First-principles data

crystal & space group & case & functional & remark & result \\
\hline
CaH$_{12}$O$_6$Br$_2$ & P321, no. 150 & uniaxial [0001] strain of +0.5% & vdW-DF-cx & - & directionally averaged hole effective mass (harmonic mean) 1.293 m0 \\
ZrSnSi2O8 & Immm & - & DFT-PBEsol & - & directionally averaged hole effective mass (harmonic mean) 1.563 m0 \\
PbSnCl$_4$ & P4/nmm, no. 129 & - & rVV10 & doubtful & directionally averaged hole effective mass (harmonic mean) 1.327 m0 \\
SrMgSe$_2$ & R$\bar{3}$m, no. 166 & - & DFT-PBEsol & - & directionally averaged hole effective mass (harmonic mean) 0.340 m0; G$_{VRH}$ 30.36 GPa; aggregate Young's modulus Y (VRH) 76.72 GPa; C$_{11}$ 89.92 GPa; C$_{12}$ 35.28 GPa \\
CsCuO$_2$ & Cmcm, no. 63 & (001)-plane biaxial strain: +1.5%, cell clamped out of plane & DFT-PBE & doubtful & directionally averaged hole effective mass (harmonic mean) 3.880 m0 \\
BaCaTi$_2$O$_6$ & P4/mmm, no. 123 & uniaxial [110] strain of -0.8% & DFT-PBE & doubtful & directionally averaged hole effective mass (harmonic mean) 1.245 m0 \\
Pb$_2$HfTiO$_6$ & Imm2, no. 44 & - & PBEsol+U & - & directionally averaged hole effective mass (harmonic mean) 0.495 m0 \\
WO$_2$F$_2$ & Pmc2$_1$, no. 26 & +1% (100) biaxial strain & rev-vdW-DF2 & doubtful & directionally averaged hole effective mass (harmonic mean) 1.832 m0 \\
LaHfNO$_2$ & I2$_1$2$_1$2$_1$, no. 24 & - & DFT (r2SCAN) & - & directionally averaged hole effective mass (harmonic mean) 1.190 m0 \\
cubic GeTiO$_3$ & - & - & WC & doubtful & directionally averaged hole effective mass (harmonic mean) 1.439 m0 \\
MgAs$_2$O$_6$ & Cmmm, no. 65 & - & DFT-PBEsol & doubtful: the gap is so narrow that the bands may be inverted & directionally averaged hole effective mass (harmonic mean) 1.762 m0 \\
Ge4S3Se5 & C2 & - & DFT (LDA) & doubtful & directionally averaged hole effective mass (harmonic mean) 0.410 m0 \\
Ge$_2$CO$_6$ & C222, no. 21 & - & revPBE & doubtful & directionally averaged hole effective mass (harmonic mean) 3.193 m0 \\
Sn$_3$SiO$_8$ & R$\bar{3}$, no. 148 & uniaxial [11$\bar{2}$0] strain of +3% & DFT (r2SCAN) & doubtful & directionally averaged hole effective mass (harmonic mean) 2.093 m0 \\
GeBiSb$_3$Te$_7$ & P3m1, no. 156 & - & r2SCAN+rVV10 & - & directionally averaged hole effective mass (harmonic mean) 0.089 m0 \\
Pb$_3$F$_5$Br & Cmc2$_1$, no. 36 & external pressure of 4.5 GPa & DFT-PBEsol & - & directionally averaged hole effective mass (harmonic mean) 3.625 m0 \\
LiAuCl$_2$ & R$\bar{3}$m, no. 166 & - & DFT (r2SCAN) & - & directionally averaged hole effective mass (harmonic mean) 0.969 m0 \\
MoW$_3$S$_6$Se$_2$ & Cm, no. 8 & - & GFN1-xTB (tight binding) & - & directionally averaged hole effective mass (harmonic mean) 1.294 m0 \\
beta-Si$_3$N$_4$ & P6$_3$/m, no. 176 & - & DFT-PBE & - & directionally averaged hole effective mass (harmonic mean) 1.028 m0 \\
Mg$_6$SeTe$_5$ & P$\bar{3}$m1, no. 164 & - & DFT-PBEsol & - & directionally averaged hole effective mass (harmonic mean) 0.345 m0 \\
Lu$_4$PO$_4$Cl & C2/m, no. 12 & - & DFT-PBE & doubtful & directionally averaged hole effective mass (harmonic mean) 0.336 m0 \\
YSc$_3$InN$_5$ & Cm, no. 8 & - & DFT-PBE & - & directionally averaged hole effective mass (harmonic mean) 0.525 m0 \\
YScGaN$_3$ & Imm2, no. 44 & - & optB88-vdW & - & directionally averaged hole effective mass (harmonic mean) 0.605 m0 \\
ScAlB$_2$N$_4$ & R3m, no. 160 & - & DFT-PBEsol & - & directionally averaged hole effective mass (harmonic mean) 0.759 m0 \\
o-HfO$_2$ & Pca2$_1$, no. 29 & uniaxial [100] strain of +1% & DFT-PBE & - & directionally averaged hole effective mass (harmonic mean) 1.957 m0; strain energy E$_s$ 0.895 meV atom⁻¹; uniaxial stress σ (positive in tension) 2.771 GPa \\
AlB$_2$N$_3$ & Imm2, no. 44 & +1.5% shear deformation between [010] and [001] & DFT-PBE & doubtful & directionally averaged hole effective mass (harmonic mean) 0.758 m0 \\
NaLiNb$_2$O$_6$ & R3, no. 146 & - & PW91 & - & directionally averaged hole effective mass (harmonic mean) 2.843 m0 \\
SnO2 & P6222 & - & DFT-PBEsol & doubtful & directionally averaged hole effective mass (harmonic mean) 6.293 m0 \\
BiSb$_3$Se$_4$Te$_2$ & R3m, no. 160 & - & PBE+D3(BJ) & doubtful: the gap is so narrow that the bands may be inverted & directionally averaged hole effective mass (harmonic mean) 0.143 m0 \\
K2MgC2O6 & R-3m & - & LDA+U & doubtful & directionally averaged hole effective mass (harmonic mean) 1.612 m0 \\
MgCd$_4$ZnS$_6$ & P3m1, no. 156 & - & DFT (r2SCAN) & - & directionally averaged hole effective mass (harmonic mean) 0.530 m0 \\
GeSi$_3$O$_8$ & Pmmm, no. 47 & +0.8% (001) biaxial strain & GLLB-SC & - & directionally averaged hole effective mass (harmonic mean) 1.470 m0 \\